First-principles data

B6FeLi6Mn5O18 (Pm, No. 6) by r2SCAN+U => mean Bader charge (Li) 0.90 e, mean Bader charge (Mn) 1.53 e, mean Bader charge (Fe) 1.47 e, mean Bader charge (B) 2.40 e, mean Bader charge (O) -1.61 e
La6Rh3Pt intermetallic (P21/m, No. 11) by r²SCAN => mean Bader charge (La) 1.22 e, mean Bader charge (Rh) -1.81 e, mean Bader charge (Pt) -1.86 e
U2Mo intermetallic (Fmmm, No. 69) by r²SCAN => mean Bader charge (U) 0.20 e, mean Bader charge (Mo) -0.39 e
Eu2I3Br (P3m1) by r2SCAN+rVV10 => mean Bader charge (Eu) 1.48 e, mean Bader charge (I) -0.73 e, mean Bader charge (Br) -0.78 e
CaY2Sn2 intermetallic (P4/mbm, No. 127) by r²SCAN => mean Bader charge (Y) 1.32 e, mean Bader charge (Sn) -1.90 e
O6PSrV (P21/c, No. 14) by r²SCAN => mean Bader charge (Sr) 1.72 e, mean Bader charge (V) 2.32 e, mean Bader charge (P) 3.87 e, mean Bader charge (O) -1.32 e
ScRhIrSi2 (I-4m2) by r²SCAN => mean Bader charge (Sc) 1.67 e, mean Bader charge (Rh) -1.06 e, mean Bader charge (Ir) -1.91 e, mean Bader charge (Si) 0.65 e
Al2CoFeIr2Zr2 (P-4m2, No. 115) by r²SCAN => mean Bader charge (Zr) 1.65 e, mean Bader charge (Fe) -0.59 e, mean Bader charge (Co) -0.60 e, mean Bader charge (Ir) -2.79 e, mean Bader charge (Al) 1.74 e
zinc chromite (P1, No. 1) by r2SCAN+U => mean Bader charge (Zn) 1.34 e, mean Bader charge (Cr) 1.85 e, mean Bader charge (O) -1.26 e
Tb (R-3m) by r²SCAN => mean Bader charge (Tb) 0.00 e
Y3FeAl3Ge2 (yttrium iron aluminum germanide) (P-62m, No. 189) by r²SCAN => mean Bader charge (Y) 1.58 e, mean Bader charge (Fe) -2.09 e, mean Bader charge (Al) 0.58 e, mean Bader charge (Ge) -2.20 e
GaI6O18Rb3 (P-1, No. 2) by r²SCAN => mean Bader charge (Rb) 0.89 e, mean Bader charge (Ga) 2.09 e, mean Bader charge (I) 2.70 e, mean Bader charge (O) -1.16 e
CGe2Y6 (P21/c, No. 14) by r²SCAN => mean Bader charge (Y) 1.24 e, mean Bader charge (Ge) -2.51 e, mean Bader charge (C) -2.43 e
SrAuIn (Pnma) by r²SCAN => mean Bader charge (Sr) 1.38 e, mean Bader charge (Au) -1.39 e, mean Bader charge (In) 0.01 e
AgNi2O6Te (P1, No. 1) by r2SCAN+U => mean Bader charge (Ag) 1.04 e, mean Bader charge (Ni) 1.36 e, mean Bader charge (Te) 3.34 e, mean Bader charge (O) -1.18 e
Ba2Zn3Ga5 intermetallic (Ibam, No. 72) by r²SCAN => mean Bader charge (Ba) 1.20 e, mean Bader charge (Zn) -0.22 e, mean Bader charge (Ga) -0.35 e
Co2NiRh intermetallic (I-4m2, No. 119) by r²SCAN => mean Bader charge (Co) 0.25 e, mean Bader charge (Ni) -0.03 e, mean Bader charge (Rh) -0.47 e
YNi3Zn9 intermetallic (C2/m, No. 12) by r²SCAN => mean Bader charge (Y) 1.68 e, mean Bader charge (Ni) -0.45 e, mean Bader charge (Zn) -0.04 e
CrHfN (chromium hafnium nitride) (P4/nmm, No. 129) by r²SCAN => mean Bader charge (Cr) -0.05 e, mean Bader charge (Hf) 1.96 e, mean Bader charge (N) -1.91 e
C16H14N2O (P-1, No. 2) by r2SCAN+rVV10 => mean Bader charge (C) 0.16 e, mean Bader charge (H) 0.09 e, mean Bader charge (O) -1.25 e, mean Bader charge (N) -1.23 e
Mg2ZrN2 (P-3m1) by r2SCAN+rVV10 => mean Bader charge (Mg) 1.03 e, mean Bader charge (Zr) 2.21 e, mean Bader charge (N) -2.14 e
Eu2TlIn3 (P3m1) by r²SCAN => mean Bader charge (Eu) 1.21 e, mean Bader charge (Tl) -0.84 e, mean Bader charge (In) -0.53 e
La3Ir2 intermetallic (P-3m1, No. 164) by r²SCAN => mean Bader charge (La) 1.30 e, mean Bader charge (Ir) -1.95 e
CrSnSe2 (chromium tin selenide) (P1, No. 1) by r²SCAN => mean Bader charge (Cr) 1.04 e, mean Bader charge (Sn) 0.76 e, mean Bader charge (Se) -0.90 e
SrNi2Sn (Pmma) by r²SCAN => mean Bader charge (Sr) 1.32 e, mean Bader charge (Ni) -0.37 e, mean Bader charge (Sn) -0.57 e
La6ZnSi2 (lanthanum zinc silicide) (Immm, No. 71) by r²SCAN => mean Bader charge (La) 0.81 e, mean Bader charge (Zn) -1.68 e, mean Bader charge (Si) -1.58 e
C8H8AgF3N4O3S (P-1) by r2SCAN+rVV10 => mean Bader charge (F) -0.68 e
La2PtGa7 intermetallic (P-4m2, No. 115) by r²SCAN => mean Bader charge (La) 1.51 e, mean Bader charge (Pt) -1.36 e, mean Bader charge (Ga) -0.24 e
CsTlPuSe3 (cesium thallium plutonium selenide) (P21/m, No. 11) by r2SCAN+rVV10 => mean Bader charge (Cs) 0.78 e, mean Bader charge (Tl) 0.48 e, mean Bader charge (Pu) 1.81 e, mean Bader charge (Se) -1.02 e
Cs6RaBr8 (R-3) by r2SCAN+rVV10 => mean Bader charge (Cs) 0.84 e, mean Bader charge (Ra) 1.57 e, mean Bader charge (Br) -0.82 e
InAlSe2 (indium aluminum selenide) (Cm, No. 8) by r2SCAN+rVV10 => mean Bader charge (In) 0.61 e, mean Bader charge (Al) 2.22 e, mean Bader charge (Se) -1.41 e
Li8TcO6 (lithium technetium oxide) (R-3, No. 148) by r²SCAN => mean Bader charge (Li) 0.88 e, mean Bader charge (Tc) 2.00 e, mean Bader charge (O) -1.50 e